DFT results

| Formula | Space group | System | Method | Remark | Result |
|---|---|---|---|---|---|
| MgScGa2 | P4/mmm | - | r2SCAN meta-GGA | - | electronic density of states near the Fermi level (within about 0.2 eV) 0.276 states/eV per atom; Drude plasma energy ħω_p averaged over directions 5.490 eV; basal-plane Drude plasma energy ħω_p 5.445 eV; c-axis Drude plasma frequency 5.580 eV; ρ × λ (directional average) 14.74 10⁻¹⁶ Ω m²; ρλ perpendicular to the c-axis 15.38 10⁻¹⁶ Ω m² |
| antiperovskite Gd3AlC | - | - | DFT-LDA | - | electronic density of states near the Fermi level (within about 0.2 eV) 0.560 states/eV per atom; spin polarisation of the electronic states near the Fermi level -17.08 %; maximum local spin moment 6.929 Bohr magnetons |
| VSi4C5 | P3m1 | - | DFT (PBEsol) | - | electronic density of states near the Fermi level (within about 0.2 eV) 0.266 states/eV per atom; spin polarisation of the electronic states near the Fermi level -15.94 %; shear modulus (VRH average) 132.6 GPa; E_VRH 330.0 GPa; stiffness matrix element C11 457.2 GPa; stiffness matrix element C12 119.2 GPa |
| MnFe2Ni | I4/mmm | (001) plane strained biaxially by -1% | DFT (PBEsol) | doubtful | electronic density of states near the Fermi level (within about 0.2 eV) 0.913 states/eV per atom; ⟨v_F⟩ 2.772 10⁵ m/s; spin polarisation of the electronic states near the Fermi level -23.57 %; maximum local spin moment 2.235 Bohr magnetons; strain energy E_s 2.514 meV atom⁻¹; average in-plane stress (tensile positive) -3.982 GPa |
| Ti8In | I4/mmm | - | r2SCAN meta-GGA | - | electronic density of states near the Fermi level (within about 0.2 eV) 1.060 states/eV per atom |
| TaV2Ge6 | C222 | - | vdW-DF3-opt1 | - | electronic density of states near the Fermi level (within about 0.2 eV) 0.514 states/eV per atom |
| Mo3N2 | R-3m | - | rVV10 | - | electronic density of states near the Fermi level (within about 0.2 eV) 0.594 states/eV per atom |
| LaHfIr2 | P4/mmm | - | DFT-LDA | - | electronic density of states near the Fermi level (within about 0.2 eV) 0.813 states/eV per atom; ⟨v_F⟩ 3.461 10⁵ m/s |
| ordered Hf0.5Zr1.5Cu | P4mm | - | rev-vdW-DF2 | - | electronic density of states near the Fermi level (within about 0.2 eV) 0.605 states/eV per atom |
| MgLaAg2 | R-3m | - | WC | - | electronic density of states near the Fermi level (within about 0.2 eV) 0.773 states/eV per atom; ⟨v_F⟩ 4.577 10⁵ m/s |
| MoP2 | C2/m | (001) plane strained biaxially by -3% | HSE06 hybrid DFT | doubtful: the average over energy may be far from the value at the Fermi level itself, and can even change the other way | electronic density of states near the Fermi level (within about 0.2 eV) 0.122 states/eV per atom |
| Rh4Pt | I4/m | in the Rh4Ni lattice | HSE06 hybrid DFT | - | electronic density of states near the Fermi level (within about 0.2 eV) 0.880 states/eV per atom |
| SrPdGa3 | I4mm | in the SrPdAl3 lattice | AM05 | - | electronic density of states near the Fermi level (within about 0.2 eV) 0.432 states/eV per atom |
| LaLu2Cu | P4mm | - | DFT (PBEsol) | - | electronic density of states near the Fermi level (within about 0.2 eV) 1.380 states/eV per atom; ⟨v_F⟩ 2.632 10⁵ m/s |
| cubic WC | - | - | DFT-LDA | - | electronic density of states near the Fermi level (within about 0.2 eV) 0.507 states/eV per atom |
| VNi | P2_1/m | - | r²SCAN+rVV10 | - | electronic density of states near the Fermi level (within about 0.2 eV) 1.155 states/eV per atom; ⟨v_F⟩ 2.595 10⁵ m/s |